First-principles data

## orthorhombic LaNiIrAl5 [Imm2]
DFT-r2SCAN results
formation energy per atom: -0.75 eV per atom

## orthorhombic Sc2TaCo2 [Immm]
DFT-r2SCAN results
average QTAIM atomic volume of Sc: 11.5 Å³
average QTAIM atomic volume of Ta: 21.9 Å³
average QTAIM atomic volume of Co: 19.6 Å³

## monoclinic Sc3Nb2WC6 [C2/m]
DFT-r2SCAN results
46 component of the elastic stiffness tensor in Voigt notation: 18.0 GPa

## orthorhombic TmRhGe [Pnma]
DFT-r2SCAN results
11 component of the elastic stiffness tensor in Voigt notation: 213 GPa
12 component of the elastic stiffness tensor in Voigt notation: 74.0 GPa
13 component of the elastic stiffness tensor in Voigt notation: 94.4 GPa
22 component of the elastic stiffness tensor in Voigt notation: 225 GPa
23 component of the elastic stiffness tensor in Voigt notation: 126 GPa
33 component of the elastic stiffness tensor in Voigt notation: 202 GPa

## monoclinic C14H15NO5S [Cc]
DFT-HSE06 results
calculated smallest direct gap: 3.64 eV
calculated band gap with SOC: 3.64 eV

## cubic Ti3InB [Pm-3m]
DFT-r2SCAN results
V/N: 16.1 Å³/atom

## monoclinic Y5O4F7 [C2]
DFT-r2SCAN results
mh* along b: 0.75 m₀
effective hole mass along the crystallographic c axis: 17 m₀

## Tl2CaO4 [Cmcm]
DFT-HSE06 results
calculated band gap: 1.03 eV

## orthorhombic Y5Ge2Sb2 [Cmce]
r2SCAN+rVV10 results
average imaginary part of the interband relative permittivity (800–2500 nm): 16

## cubic Ra2ScPuO6 [Fm-3m]
DFT-r2SCAN results
V/N: 15.7 Å³/atom

## tetragonal VRh6Pt [P4/mmm]
DFT-r2SCAN results
N(EF) including spin-orbit coupling: 1.03 per eV per atom
cohesive energy including spin-orbit coupling: 5.38 eV per atom

## tetragonal SrPt2SbAs [P4/nmm]
DFT-r2SCAN results
formation energy per atom: -0.88 eV per atom

## tetragonal CaMnCoC2 [I-4m2]
DFT-r2SCAN results
carbon electric field gradient (Vzz): 1.30 ×10²¹ V/m²
(Vxx − Vyy)/Vzz at the C site: 0.98

## CuHP2O6 [C2/c]
r2SCAN+rVV10 results
copper electric field gradient (Vzz): -6.87 ×10²¹ V/m²
(Vxx − Vyy)/Vzz at the Cu site: 0.33
modulus of the copper nuclear quadrupole coupling e²Qq/h: 36.6 MHz
highest Cu NQR frequency: 18.6 MHz
hydrogen electric field gradient (Vzz): 0.70 ×10²¹ V/m²
(Vxx − Vyy)/Vzz at the H site: 0.32

## monoclinic Li4CrPaO6 [C2]
DFT-HSE06 results
largest absolute integrated magnetization in any Cr atomic sphere: 2.44 Bohr magnetons

## monoclinic Y4AlSi4 [C2/m]
DFT-r2SCAN results
formation energy per atom: -0.82 eV per atom